DFT results

When MgIr3 [Imm2] is calculated with HSE06, the density of states within about 0.2 eV of the Fermi energy is 0.351 states/eV per atom and the average band velocity magnitude at E_F is 7.183 10⁵ m/s.
When CuBiIn4 [P4/mmm] is calculated with r2SCAN, the volume is 26.3 Å3/atom.
We ran HSE06 on Cs3Li3As2 [R-3m] (remark: without LO-TO splitting) and found that its highest-frequency Γ mode without LO–TO splitting is 484 1/cm.
When TiWSi2O8 [Imm2] is calculated with HISS, the magnetization M is 0.17 μB per atom.
We ran r2SCAN on TiMoN [P4/nmm] and found that its wavenumber of the lowest-lying optical phonon at the Brillouin zone centre (negative if imaginary) is 141.1 1/cm.
When PtCoO2 [R-3m] (-1.2% biaxial strain in the (0001) plane) is calculated with r2SCAN, the volume is 10.0 Å3/atom.
When SrMgAg2In2 [P-3m1] is calculated with r2SCAN, the ρ_ab (phonon-limited, 300 K) is 12.05 micro-ohm cm, the phonon-limited electrical resistivity ρ_c at room temperature is 66.32 micro-ohm cm, the λ_e-ph is 0.449 and the electron MFP at room temperature is 9.938 nm.
We ran r2SCAN on CdZrN2 [R-3m] and found that its CBM effective mass is 0.82 m0.
When Cd3SSeTe [P3m1] is calculated with PBEsol, the unit-cell edge length a is 4.330 Å, the c is 10.65 Å, the theoretical density is 5.529 g/cm³ and the mean distance to the closest neighbouring atom is 2.609 Å.
We ran r2SCAN on Cu2STe [P-4m2] (+0.8% biaxial strain in the (100) plane) and found that its intrinsic resistivity at 300 K is 23.1 micro-ohm cm.
When GaAl4N5 [Immm] (at 6 GPa) is calculated with PBEsol (remark: without LO-TO splitting), the highest-frequency Γ mode without LO–TO splitting is 789 1/cm.
We ran r2SCAN on ZrV2O4 [Imma] (on the lattice of TiV2O4) and found that its max. atomic spin moment m_s is 2.170 μB.
We ran PET-MAD-S 1.6 (machine-learned potential) on VNb2CN2 [I4/mmm] and found that its formation enthalpy is -1.01 eV/atom.
When titanium carbide [I4/mmm] is calculated with WC, the density of states within about 0.4 eV of the Fermi energy is 0.164 states/eV per atom.
We ran rVV10 on FeAs2O [Pmc21] (-3.6% uniaxial strain along [100]) and found that its magnetization M is 0.00 μB per atom.
When silver selenide [Pnma] is calculated with r2SCAN, the VRH shear modulus G is 15.52 GPa, the polycrystalline Young's modulus (Hill) is 43.12 GPa, the energy relative to the P212121 phase is 9.60 meV atom⁻¹, the Poisson's ratio (Voigt–Reuss–Hill average) is 0.389, the speed of sound (longitudinal, polycrystalline) is 3.266 km s⁻¹ and the transverse sound velocity v_t of the polycrystalline aggregate is 1.393 km s⁻¹.
When MgCd3S4 [P-43m] is calculated with HSE06 (remark: doubtful: it includes the strain energy of another functional's geometry), the formation enthalpy is -0.94 eV/atom.
We ran vdW-DF3-opt1 on SnGe5 [Imm2] and found that its density of states within about 0.2 eV of the Fermi energy is 0.043 states/eV per atom.
We ran SevenNet-l3i5 (machine-learned potential) on FeCo4Pd [P3m1] and found that its volume is 12.1 Å3/atom.
We ran GAM on PbSnSSe [P2/m] (remark: without LO-TO splitting) and found that its highest-frequency Γ mode without LO–TO splitting is 185 1/cm.
We ran PBEsol on SrCaO2 [P4/mmm] (at 2 GPa) and found that its calculated lowest direct band-gap energy E_dir is 3.177 eV.
We ran optPBE-vdW on Ba2SrNSb [P4/mmm] (remark: without LO-TO splitting) and found that its highest-frequency Γ mode without LO–TO splitting is 136 1/cm.
We ran PET-MAD-S 1.6 (machine-learned potential) on BaSrAg2P2 [P-3m1] (-3.6% biaxial strain in the (0001) plane) (remark: without LO-TO splitting) and found that its highest-frequency Γ mode without LO–TO splitting is 269 1/cm.
When W2Mo3N5 [P-6m2] is calculated with PET-MAD-S 1.6 (machine-learned potential), the bulk modulus B_0 is 297 GPa.